[DFT-r2SCAN] Ir (Fm-3m), jump of one solute Sn atom into a neighboring Ir vacancy, 2.72 Å jump with fractional vector 0, 0.5, 0.5 (remark: not checked against measurements): migration barrier = 0.75 eV
[DFT-PBEsol] palladium monosilicide (Pnma, #62), single Si self-diffusion hop by the vacancy mechanism, jump distance 3.61 Å, fractional displacement (0.15, -0.5, -0.5) (remark: not checked against measurements): migration barrier = 1.24 eV
[DFT-PBEsol] Ru (P63/mmc), jump of one solute Ir atom into a neighboring Ru vacancy, 2.64 Å jump with fractional vector 0.33, 0.67, 0.5 (remark: not checked against measurements): migration barrier = 2.75 eV
[DFT-PBEsol] AlAu (P2_1/m, #11), single Al self-diffusion hop by the vacancy mechanism, Al(2e, NN Au at 2.61 Å) → equivalent site, 2.99 Å hop, fractional displacement (0.16, -0.5, 0.36), cell angle β = 92° (remark: not checked against measurements): migration barrier = 0.65 eV
[DFT-PBEsol] silver (Fm-3m, #225), hop of a single Ga impurity into an adjacent Ag vacancy, jump distance 2.9 Å, fractional displacement (0, 0.5, 0.5) (remark: not checked against measurements): migration barrier = 0.37 eV
[DFT-r2SCAN] AlHf (Cmcm, #63), single Hf self-diffusion hop by the vacancy mechanism, jump distance 4.12 Å, fractional displacement (0, -0.33, 0.5) (remark: not checked against measurements): migration barrier = 4.47 eV
[RPBE] pentatungsten trisilicide (I4/mcm, #140), single Si self-diffusion hop by the vacancy mechanism, 3.79 Å hop from Si 4a to Si 8h, jump vector (0.33, -0.17, -0.25) in fractional coordinates (remark: not checked against measurements): migration barrier = 4.54 eV, reverse migration barrier = 5.29 eV
[DFT-PBEsol] Ni3Si (Pm-3m), jump of one host Ni atom into a neighboring Ni vacancy, 2.45 Å jump with fractional vector 0.5, 0, 0.5 (remark: not checked against measurements; not relaxed in its magnetic state): migration barrier = 1.15 eV
[DFT-r2SCAN] niobium (Im-3m, #229), hop of a single Sn impurity into an adjacent Nb vacancy, jump distance 2.86 Å, fractional displacement (0.5, 0.5, 0.5) (remark: not checked against measurements): migration barrier = 0.89 eV
[RPBE] scandium monosilicide (Cmcm, #63), single Si self-diffusion hop by the vacancy mechanism, jump distance 2.43 Å, fractional displacement (0, -0.16, -0.5) (remark: not checked against measurements; not relaxed in its magnetic state): migration barrier = 0.58 eV
[DFT-PBEsol] copper (Fm-3m, #225), hop of a single Fe impurity into an adjacent Cu vacancy, jump distance 2.53 Å, fractional displacement (0, 0.5, 0.5) (remark: not checked against measurements): migration barrier = 0.77 eV
[RPBE] gold (Fm-3m, #225), hop of a single Cr impurity into an adjacent Au vacancy, jump distance 2.92 Å, fractional displacement (0, 0.5, 0.5) (remark: not checked against measurements): migration barrier = 0.67 eV
[DFT-r2SCAN] AlIr (Pm-3m, #221), single Al self-diffusion hop by the vacancy mechanism, jump distance 2.99 Å, fractional displacement (1, 0, 0) (remark: not checked against measurements): migration barrier = 2.46 eV
[DFT-PBEsol] niobium trialuminide (I4/mmm, #139), single Al self-diffusion hop by the vacancy mechanism, migration path within the Al 4d sublattice of the D022 lattice, length 2.71 Å, fractional vector [-0.5, 0.5, 0] (remark: not checked against measurements): migration barrier = 0.49 eV
[DFT-PBEsol] molybdenum (Im-3m, #229), hop of a single Ge impurity into an adjacent Mo vacancy, jump distance 2.73 Å, fractional displacement (0.5, 0.5, 0.5) (remark: not checked against measurements): migration barrier = 0.30 eV
[DFT-PBEsol] aluminum (Fm-3m, #225), hop of a single Ge impurity into an adjacent Al vacancy, jump distance 2.83 Å, fractional displacement (0, 0.5, 0.5) (remark: not checked against measurements): migration barrier = 0.41 eV
[RPBE] Al3Ni2 (P-3m1, #164), single Ni self-diffusion hop by the vacancy mechanism, jump distance 2.72 Å, fractional displacement (0.33, 0.67, -0.29) (remark: not checked against measurements): migration barrier = 2.42 eV
[DFT-PBEsol] MoAl5 (R-3c, #167), single Al self-diffusion hop by the vacancy mechanism, initial site Al 12c, final site equivalent by symmetry, separation 2.83 Å, fractional Δx = -0.33, Δy = -0.67, Δz = 0 (remark: not checked against measurements): migration barrier = 0.42 eV
[DFT-PBEsol] tungsten disilicide (I4/mmm, #139), single Si self-diffusion hop by the vacancy mechanism, jump distance 2.58 Å, fractional displacement (0, 0, 0.33) (remark: not checked against measurements): migration barrier = 1.24 eV
[DFT-r2SCAN] zirconium monosilicide (Cmcm, #63), single Zr self-diffusion hop by the vacancy mechanism, jump distance 3.38 Å, fractional displacement (-0.5, -0.21, -0.5) (remark: not checked against measurements): migration barrier = 3.32 eV
[RPBE] IrAl3 (P6_3/mmc, #194), single Al self-diffusion hop by the vacancy mechanism, Al initial site 2b, final site 4f, hop length 2.8 Å, Δr = (0.67, 0.33, -0.17) in direct coordinates (remark: not checked against measurements; the lattice has imaginary phonons in one or more functionals; the jump passes through an intermediate minimum): migration barrier = 0.92 eV, reverse migration barrier = 0.02 eV
[RPBE] NiAl3 (Pnma, #62), single Al self-diffusion hop by the vacancy mechanism, 2.73 Å hop between symmetry-equivalent 8d Al sites, vector (0.16, 0.11, 0.5) in fractional coordinates (remark: not checked against measurements): migration barrier = 0.31 eV
[DFT-r2SCAN] tantalum trialuminide (I4/mmm, #139), single Ta self-diffusion hop by the vacancy mechanism, D0_22, d = 3.84 Å, Δ(x, y, z) = (0, -1, 0) in fractional coordinates (remark: not checked against measurements; another atom leaves its site on the way): migration barrier = 7.81 eV
[DFT-PBEsol] cobalt disilicide (Fm-3m, #225), single Co self-diffusion hop by the vacancy mechanism, jump distance 3.76 Å, fractional displacement (0, 0.5, 0.5) (remark: not checked against measurements; the jump passes through an intermediate minimum): migration barrier = 2.71 eV
[DFT-r2SCAN] ditantalum silicide (I4/mcm, #140), single Ta self-diffusion hop by the vacancy mechanism, jump distance 3.26 Å, fractional displacement (0.5, 0.17, 0) (remark: not checked against measurements): migration barrier = 4.55 eV
[DFT-PBEsol] Al3Lu (Pm-3m), jump of one host Lu atom into a neighboring Lu vacancy, 4.16 Å jump with fractional vector 1, 0, 0 (remark: not checked against measurements; another atom leaves its site on the way): migration barrier = 4.58 eV
[DFT-r2SCAN] nickel disilicide (Fm-3m, #225), single Ni self-diffusion hop by the vacancy mechanism, jump distance 3.81 Å, fractional displacement (0, 0.5, 0.5) (remark: not checked against measurements; the real crystal may never be dilute in its defects; may depend on the cell's size; the jump passes through an intermediate minimum): migration barrier = 3.42 eV
[DFT-PBEsol] Rh2Si (Pnma, #62), single Rh self-diffusion hop by the vacancy mechanism, 2.77 Å hop, Δr = (0.32, -0.5, 0.13) in fractional coordinates, Rh 4c site (NN Si, 2.47 Å) → Rh 4c site (NN Si, 2.39 Å) (remark: not checked against measurements): migration barrier = 1.01 eV, reverse migration barrier = 0.98 eV
[RPBE] rhodium silicide (Pnma, #62), single Rh self-diffusion hop by the vacancy mechanism, jump distance 2.84 Å, fractional displacement (-0.5, 0, -0.1) (remark: not checked against measurements): migration barrier = 2.35 eV
[DFT-r2SCAN] tungsten (Im-3m, #229), hop of a single Fe impurity into an adjacent W vacancy, jump distance 2.74 Å, fractional displacement (0.5, 0.5, 0.5) (remark: not checked against measurements): migration barrier = 1.04 eV
[DFT-PBEsol] AuAl2 (Fm-3m), jump of one host Au atom into a neighboring Au vacancy, 4.25 Å jump with fractional vector 0, 0.5, 0.5 (remark: not checked against measurements): migration barrier = 2.80 eV
[RPBE] rhodium aluminide (Pm-3m, #221), single Al self-diffusion hop by the vacancy mechanism, jump distance 2.98 Å, fractional displacement (1, 0, 0) (remark: not checked against measurements): migration barrier = 1.91 eV